DFT results

- Ba3GeO5 (space group P-43m): mBEEF (remark: doubtful) directional harmonic mean hole mass ⟨1/m_h*⟩⁻¹ 1.156 m0
- K2MoF5 (space group P4/mmm): TASK (remark: not the ground state; doubtful) directional harmonic mean hole mass ⟨1/m_h*⟩⁻¹ 2.789 m0
- Pb2Rb2Se4Sr (space group C2/m): DFT (PBEsol) directional harmonic mean hole mass ⟨1/m_h*⟩⁻¹ 0.944 m0, G_H 9.22 GPa, Hill-averaged Young's modulus 23.87 GPa, Poisson's ratio (Hill) 0.295, longitudinal sound speed in the polycrystalline material 2.414 km s⁻¹
- AlBr5Cs2FNa (space group I4mm): DFT (LDA) directional harmonic mean hole mass ⟨1/m_h*⟩⁻¹ 0.846 m0
- BaCa3CdTe5 (space group Cm): DFT (r2SCAN) directional harmonic mean hole mass ⟨1/m_h*⟩⁻¹ 0.441 m0, G_H 14.19 GPa, Hill-averaged Young's modulus 37.31 GPa, Poisson's ratio (Hill) 0.315, longitudinal sound speed in the polycrystalline material 3.270 km s⁻¹
- CdS4Sb2 (space group C2/m): r2SCAN+D3(BJ) directional harmonic mean hole mass ⟨1/m_h*⟩⁻¹ 0.759 m0, Γ-point frequency of the computational cell's topmost phonon branch 330.2 cm⁻¹
- Pb8SSe3Te4 (space group R-3m): GAM directional harmonic mean hole mass ⟨1/m_h*⟩⁻¹ 0.177 m0
- Cs2H6IrK (space group Fm-3m): LMBJ (remark: doubtful) directional harmonic mean hole mass ⟨1/m_h*⟩⁻¹ 8.617 m0
- BrCsI3PbRb (space group Imm2): DFT (r2SCAN) directional harmonic mean hole mass ⟨1/m_h*⟩⁻¹ 0.318 m0, Γ-point frequency of the computational cell's topmost phonon branch 98.81 cm⁻¹
- Cs3F3O3Te (space group R3): r2SCAN+D4 (remark: doubtful) directional harmonic mean hole mass ⟨1/m_h*⟩⁻¹ 7.610 m0
- CsRb2KI4 (space group Cmmm): hybrid DFT (HSE06) directional harmonic mean hole mass ⟨1/m_h*⟩⁻¹ 1.225 m0, G_H 5.01 GPa, Hill-averaged Young's modulus 12.86 GPa, Γ-point frequency of the computational cell's topmost phonon branch 98.61 cm⁻¹, ΔH_mix relative to Rb3KI4 (Cmmm) and Cs3KI4 (Cmmm) -0.753 meV atom⁻¹, Poisson's ratio (Hill) 0.282
- Zn5S4Se (space group I-4): HLE17 directional harmonic mean hole mass ⟨1/m_h*⟩⁻¹ 0.482 m0